Calculated properties

r2SCAN+rVV10 predicts that the band of the Si-Si stretch of SiH bonded to two Cl and Si (mixed with the motion of the slab's own bonds; symmetric Si-Cl stretch of Cl bonded to Si; one mode per cell) at the reacting site after the step SiH2Cl2(g) → SiHCl2* + H* (at the two atoms of one dimer (bare Si and bare Si)) on clean Si0.5Ge0.5(001)-(2×1) surface (2.5 nm² per periodic cell) (remark: the product may have lower forms) has an assigned motion's contribution to the vibrational band of 32 %.
transition-state theory on r2SCAN+rVV10 predicts that the reaction Si-H* + BMe3 → Si-BMe2* + CH4 (ligand exchange on a hydrogen-ended surface) on Si(100)-(2×1) with a monolayer of hydrogen (one H on every dimerized Si) (A_cell = 1.18 nm²) (remark: not checked against measurements) has a log10(k/s⁻¹) from the adsorbed state at 300 °C of 1.5 and a log10(k/s⁻¹) from the adsorbed state at 400 °C of 2.9.
ωB97M-V/SMD//B3LYP-D4 with 12 explicit outer waters gives aqueous-phase [Ba(HO2)(OH)(H2O)5] (capped trigonal prismatic, singlet, ligand bound by 1 OH, protonated at coordinated O; ligand, in any protonation state: peroxide) (remark: a species may have a lower form) a sum of IAO charges on the outer-shell water molecules of -0.08 e.
transition-state theory with Eckart tunneling on ωB97M-V//ωB97X-D3(BJ) gives the gas-phase silylation MoF5 + SiH2Cl2 → Mo(SiHCl2)F4 + HF (remark: not checked against measurements) a log10 P_rxn (per collision, T = 100 °C, high-pressure limit) of -26.6, a log10 P_rxn (per collision, T = 200 °C, high-pressure limit) of -22.2, a log10 P_rxn (per collision, T = 300 °C, high-pressure limit) of -19.3 and a log10 P_rxn (per collision, T = 400 °C, high-pressure limit) of -17.2.
rev-vdW-DF2 gives an ordered monolayer of the phosphonic acid C18H39O3P (R-PO(OH)2 → RPO3H* + H*, R = octadecyl, H* on a surface anion) on bare hexagonal La2O3(0001) (3.74 molecules per nm², 2 per cell) (remark: this kind of calculation missed its lab check; protons moved, so the layer isn't quite the equation's product; includes a rearrangement of the surface) a monolayer thickness (top atom of the uncoated surface to top atom of the molecules, excluding H) of 17.3 angstrom.
rev-vdW-DF2 gives cyclo[C(CHCH3)CHCHCHCH] on NiSi(010) with mixed Ni–Si termination (cell axes ordered b < a < c) a minimum adsorbate–surface C–Si distance of 1.95 angstrom, a minimum adsorbate–surface C–Ni distance of 2.16 angstrom and a length of the longest C-C bond within the adsorbed species of 1.54 angstrom.
HSE06 on r2SCAN geometries predicts that an O atom (bonded to 3 In; 3.87 Å from the defect) at an O vacancy (charge +2; the missing O was bonded to 3 In; nearest metals In at 2.1 Å, In at 2.1 Å, In at 2.7 Å, Zn at 3.0 Å and In at 3.8 Å) in amorphous indium-zinc oxide (5:1 In:Zn) (remark: such values missed their lab check; a learned potential made the glass) has a C_Q(¹⁷O) of 3.66 MHz.
r²SCAN gives an O atom (bonded to 1 Ga and 3 Zn; 3.05 Å from the defect) at an O vacancy (charge 0; the missing O was bonded to 1 In, 1 Ga and 2 Zn; nearest metals Zn at 1.6 Å, Zn at 1.7 Å, In at 2.2 Å, Ga at 2.4 Å and Zn at 2.8 Å) in amorphous oxide with a metal composition of In:Ga:Zn = 1:3:6 (remark: such values missed their lab check; a learned potential made the glass) a C_Q(¹⁷O) of 3.64 MHz and an EFG tensor asymmetry of 0.78.
HSE predicts that a ruthenium substitutional (RuGe) in diamond-cubic Ge (at the measured lattice, charge -1, spin 1/2, about C3v symmetry, nucleus: Ge with 4 Ge at 2.44 to 2.45 Å, 7.94 Å from the atom with the most spin, mean of 3 alike) (remark: sensitive to the k-mesh) has a spin-up minus spin-down electron count in the atom's Voronoi cell of 0.010 electrons, a net s-electron spin within the atom's projector augmented-wave sphere of 0.003 electrons and a net p-electron spin within the atom's projector augmented-wave sphere of 0.003 electrons.
r²SCAN predicts that an O atom (bonded to 3 Ga; 3.58 Å from the defect) at an O vacancy holding one H (charge +1; as H on metal; the missing O was bonded to 3 Ga; nearest metals Ga at 1.9 Å, Ga at 2.2 Å, Ga at 2.5 Å, Ga at 3.4 Å and Ga at 3.4 Å) in amorphous indium-gallium oxide (1:5 In:Ga) (remark: not checked against measurements; a learned potential made the glass; includes a lasting rearrangement of the glass; without the cell's charged background, about 0.2 eV higher per unit of positive charge; with the core hole its sign may differ) has an initial-state O 1s core-level binding energy shift relative to the O average in the defect-free film of 0.11 eV and an O 1s binding energy shift in the initial-state approximation, relative to the same atom without the defect of 0.30 eV.
rev-vdW-DF2 gives Sb5 cluster adsorbed on monolayer MoSe2 (minimum-energy configuration found, non-reacted with the surface) (remark: the same calculation in r2SCAN+rVV10 missed its lab check) an E_b/n relative to isolated adatoms (positive = attractive) of 2.11 eV, an adatom detachment energy (one atom, final state an isolated adatom) of 1.57 eV, an E_bind per atom, free-atom reference (positive = stable) of 2.43 eV and a fragmentation energy into adsorbed clusters of 3 and 2 atoms of 2.11 eV.
RPBE gives niobium at the Σ5 (210)[001] symmetric tilt grain boundary in fcc iridium (Γ = 1/0.83 atoms/nm²) (remark: the same calculation in r2SCAN missed its lab check) an impurity segregation energy from substitutional solution in bulk iridium, energetically most favourable site (negative if bound) of -0.19 eV.